Compound, Symmetry, Functional, net spin moment [Bohr magnetons per atom]
rhombohedral CsGdPo2, R-3m, r2SCAN+rVV10, 0.00
monoclinic U2Np3NbN6, C2/m, DFT-r2SCAN, 0.73
Fr2NaAmF6, Fm-3m, DFT-r2SCAN, 0.60
tetragonal TiVPt14, P4/mmm, DFT-r2SCAN, 0.00
tetragonal V5Ru2Ir, I4/mmm, DFT-r2SCAN, 0.18
triclinic Rb5Ni2O4, P-1, DFT-r2SCAN, 0.27
orthorhombic Sr3Al2, Cmmm, DFT-r2SCAN, 0.09
rhombohedral Li2CrTc3O8, R3m, r2SCAN+U, 0.36